Computed values

* ZrTe2 (P-3m1, no. 164), +0.5% biaxial strain in the (0001) plane: PBE+D3(BJ) ε_zz (z normal to the (0001) plane) -0.240 %
* Hf2WMo2C5 (R-3m, no. 166), -1% biaxial strain in the (0001) plane: GGA-PBEsol ε_zz (z normal to the (0001) plane) 0.870 %
* LiBaP (P-62m, no. 189), +2.4% biaxial strain in the (0001) plane: GGA-PBEsol ε_zz (z normal to the (0001) plane) -1.757 %
* MgY2Te4 (P-6m2, no. 187), -1% biaxial strain in the (0001) plane: GGA-PBE ε_zz (z normal to the (0001) plane) 0.664 %
* hexagonal LaCl3 (P63/m), +3.6% biaxial strain in the (0001) plane: GGA-PBE ε_zz (z normal to the (0001) plane) -2.923 %
* LaBiAl2O6 (R32, no. 155), +1% biaxial strain in the (0001) plane: GGA-PBEsol ε_zz (z normal to the (0001) plane) -0.515 %
* MgZnTe2 (P3m1, no. 156), +2.4% biaxial strain in the (0001) plane: GGA-PBEsol ε_zz (z normal to the (0001) plane) -1.657 %
* LiVF3 (R-3), -0.5% biaxial strain in the (0001) plane: GGA-PBEsol ε_zz (z normal to the (0001) plane) 0.414 %
* Ga2PAs (P3m1, no. 156), +3% biaxial strain in the (0001) plane: r²SCAN ε_zz (z normal to the (0001) plane) -1.172 %
* Al4Se3S (P3m1, no. 156), +1.5% biaxial strain in the (0001) plane: PBE+D3(BJ) ε_zz (z normal to the (0001) plane) -0.846 %
* Al7As4Sb3 (R3m, no. 160), -4.5% biaxial strain in the (0001) plane: GGA-PBE ε_zz (z normal to the (0001) plane) 2.387 %
* Co3Ag2Cu (P3m1), -1.6% biaxial strain in the (0001) plane: GGA-PBE ε_zz (z normal to the (0001) plane) 1.223 %
* Ge5C7 (P3m1), -3% biaxial strain in the (0001) plane: rVV10 ε_zz (z normal to the (0001) plane) 0.298 %
* TaMoS2Se2 (P-6m2, no. 187), +1.5% biaxial strain in the (0001) plane: PBE+D3(BJ) ε_zz (z normal to the (0001) plane) -0.429 %
* Sn4S5Se3 (R3m, no. 160), +1.6% biaxial strain in the (0001) plane: LDA ε_zz (z normal to the (0001) plane) -0.746 %
* PbSi2C2Sn (P3m1), +0.75% biaxial strain in the (0001) plane: rev-vdW-DF2 ε_zz (z normal to the (0001) plane) -0.140 %
* In3GaSe2S2 (P3m1), -1.5% biaxial strain in the (0001) plane: PBE+D3(BJ) ε_zz (z normal to the (0001) plane) 1.009 %
* Cd2SSe (R3m, no. 160), +3% biaxial strain in the (0001) plane: GGA-PBEsol ε_zz (z normal to the (0001) plane) -2.618 %
* Mg4SeTe3 (P3m1, no. 156), -1.5% biaxial strain in the (0001) plane: LDA ε_zz (z normal to the (0001) plane) 1.419 %
* TaWCSi (R3m, no. 160), +2% biaxial strain in the (0001) plane: GGA-PBE ε_zz (z normal to the (0001) plane) -2.418 %
* In2AlSbAs2 (P3m1), -1.6% biaxial strain in the (0001) plane: GGA-PBEsol ε_zz (z normal to the (0001) plane) 0.972 %
* TiPt4Te6Se4 (P3m1, no. 156), +2.4% biaxial strain in the (0001) plane: rev-vdW-DF2 ε_zz (z normal to the (0001) plane) -3.024 %
* Ti3Ir3GeSi2 (P-6, no. 174), +1% biaxial strain in the (0001) plane: GGA-PBEsol ε_zz (z normal to the (0001) plane) -0.877 %
* YSc6N7 (R-3m), -1% biaxial strain in the (0001) plane: GGA-PBEsol ε_zz (z normal to the (0001) plane) 0.468 %